r²SCAN+rVV10 gives the band of the bend of NH bonded to two Si (mixed with the antisymmetric Si-N stretch of NH bonded to two Si; 4 modes per cell) on amorphous Si2N2O surface terminated with 1.7 NH2, 3.4 OH and 3.4 NH groups per nm² (1.2 nm² supercell) (remark: one small patch, and a learned potential made the glass) a relative contribution of the named vibration to the band of 79 %.
r²SCAN+rVV10 gives the band of the bend of OH bonded to Si (one mode per cell) at the reacting site after the step O-H* + Hf(NEtMe)4 → O-Hf(NEtMe)3* + HNEtMe on Si(100)-(2×1), with one OH and one H on each dimer, and every OH on the same side of the row (1.2 nm² cell) (remark: the product may have lower forms) a relative contribution of the named vibration to the band of 64 %.
r²SCAN+rVV10 gives the band of the bend of OH bonded to Si (mixed with the Si-O stretch of OH bonded to Si; motion of the slab's own bonds; 7 modes per cell) at the reacting site after the step O-H* + HfCl4 → O-HfCl3* + HCl on 4H-SiC(0001), with one OH on each top Si atom (1.0 nm² cell) (remark: an idealized termination; the product may have lower forms) a relative contribution of the named vibration to the band of 72 %.
r²SCAN+rVV10 predicts that the band of the rock of CH3 bonded to C (mixed with the rock of CH2 bonded to C and N; the 3rd highest in wavenumber of 3 such; one mode per cell) at the reacting site after the step Hf(NEtMe)4 → Hf(NEtMe)3* + NEtMe* on pristine (0001) face of beta-Si3N4 (1.5 nm² supercell) (remark: the product may have lower forms) has a relative contribution of the named vibration to the band of 46 %.
r²SCAN+rVV10 predicts that the band of the bend of OH bonded to Si (mixed with the rock of CH3 bonded to N; antisymmetric N-C stretch of CH3 bonded to N; the higher in wavenumber of 2 such; one mode per cell) at the reacting site before the step O-H* + O-SiMe2(NMe2)* → (O)2SiMe2* + HNMe2 (earlier: SiMe2(NMe2)2 binds at O-H and loses NMe2 as HNMe2) on amorphous SiO2 with 4.1 OH/nm² (1.5 nm² supercell) (remark: one small patch, and a learned potential made the glass) has a relative contribution of the named vibration to the band of 38 %.
r²SCAN+rVV10 gives the band of the Al-O stretch of OH bonded to two Al (one mode per cell) at the reacting site after the step O-H* + RuCp2 → O-Ru(C5H5)* + CpH on hydroxylated α-Al2O3(0001), with 15.3 bridging OH per nm² (1.4 nm² cell) (remark: the product may have lower forms; less sure, as it couples to atoms that were held) a relative contribution of the named vibration to the band of 57 %.
r²SCAN+rVV10 gives the band of the skeletal bend at CH bonded to two C and Co (mixed with the antisymmetric Co-C stretch of CH bonded to two C and Co; 2 modes per cell) at the reacting site after the step CoCp(CO)2 → Co(C5H5)(CO)* + CO* on pristine Ru(0001) slab (1.0 nm² supercell) (remark: the product may have lower forms) a relative contribution of the named vibration to the band of 74 %.
r²SCAN+rVV10 predicts that the band of the rock of CH3 bonded to C (the 3rd highest in wavenumber of 3 such; 4 modes per cell) at the reacting site before the step ZnEt* → Zn* + Et* (earlier: ZnEt2 dissociates at its bond to Et) on pristine Ir(111) slab (1.0 nm² supercell) (remark: noisy force constants) has a relative contribution of the named vibration to the band of 55 %.
r²SCAN+rVV10 gives the band of the rock of CH3 bonded to N (mixed with the umbrella of CH3 bonded to Si; the highest in wavenumber of 4 such; one mode per cell) at the reacting site before the step O-H* + O-SiMe2(NMe2)* → (O)2SiMe2* + HNMe2 (earlier: SiMe2(NMe2)2 binds at O-H and loses NMe2 as HNMe2) on amorphous InGaZnO4 with 6.9 OH per nm² (1.2 nm² cell) (remark: one small patch, and a learned potential made the glass) a relative contribution of the named vibration to the band of 56 %.
r²SCAN+rVV10 predicts that the band of the skeletal bend at C bonded to Ni, O and Rh (mixed with the skeletal bend at Ni bonded to three C and three Rh; skeletal bend at Rh bonded to C, Ni and 9 Rh; the higher in wavenumber of 2 such; 3 modes per cell) at the reacting site after the step Ni(CO)4 → Ni(CO)3* + CO* on pristine Rh(111) slab (1.0 nm² supercell) (remark: the product may have lower forms) has a relative contribution of the named vibration to the band of 49 %.
r²SCAN+rVV10 predicts that the band of the skeletal bend at CH bonded to two C and Hf (mixed with the bend of CH bonded to two C and Hf; skeletal bend at Hf bonded to 10 C, Cl and O; the higher in wavenumber of 2 such; 4 modes per cell) at the reacting site after the step O-H* + HfCp2Cl2 → O-Hf(C5H5)2Cl* + HCl on hydroxylated m-HfO2(-111) with 2.3 terminal and 2.3 bridging OH groups per nm² (1.3 nm² supercell) (remark: the product may have lower forms) has a relative contribution of the named vibration to the band of 56 %.
r²SCAN+rVV10 gives the band of the bend of CH bonded to two C and three Mo (mixed with the bend of CH bonded to two C, Mo and Pt; the 3rd highest in wavenumber of 4 such; 2 modes per cell) at the reacting site after the step Pt(MeCp)Me3 → Pt(MeCp)Me2* + Me* on pristine Mo(110) slab (1.1 nm² supercell) (remark: other bonds also changed, which the equation doesn't show; the product may have lower forms) a relative contribution of the named vibration to the band of 36 %.